Computed values

| Crystal | Symmetry | Theory | Remark | ΔE_mix vs. Pmm2 Ga3AlN4 and Pmm2 Ga3AlP4 [meV atom⁻¹] |
|---|---|---|---|---|
| AlGa3N3P | Pm, #6 | mBEEF | doubtful: it includes the strain energy of another functional's geometry | 178.5 |
| Ga3AlP3N | Pmm2 | optB88-vdW | doubtful: it includes the strain energy of another functional's geometry | 103.7 |